Simulation summary

TiNb<sub>8</sub> (I4/mmm) | GFN1-xTB (tight binding) (remark: doubtful: the cell isn't fully relaxed) | cell volume per atom 18.5 Å3/atom
InFeY<sub>3</sub>S<sub>7</sub> (P6<sub>3</sub>) | DFT-PBEsol | calculated lowest direct band-gap energy E<sub>dir</sub> 0.561 eV
C<sub>4</sub>H<sub>3</sub>F<sub>2</sub>N (Pbca) | GW (G0W0 from r²SCAN) | calculated lowest direct band-gap energy E<sub>dir</sub> 6.192 eV
ordered V<sub>3</sub>Al<sub>0.5</sub>Ga<sub>0.5</sub> (Amm2), on the lattice of Ta6AlGa | BEEF-vdW | near-Fermi-level density of states (DOS, window half-width ≈ 0.2 eV) 1.195 states/eV per atom
BiPTe (Pnma) | DFT-r2SCAN | cell volume per atom 29.9 Å3/atom
ordered TiAuAl<sub>0.5</sub>In<sub>0.5</sub> (P-4m2) | r²SCAN+rVV10 | calculated energy band gap 0.66 eV
GePb8C3 (P3m1) | mBEEF | calculated energy band gap 0.00 eV
CS2 (P42/mnm), at 1 GPa | mBJ (remark: doubtful) | reciprocal of the direction-averaged inverse hole effective mass 1.051 m_e